Simulation summary

| crystal | theory | bulk modulus B [GPa] | expt. |
|---|---|---|---|
| NaCl-type SnTe | r2SCAN meta-GGA | 44 | bulk modulus = 44.7 GPa (cubic, single crystal, 150 K, from single-crystal elastic constants) |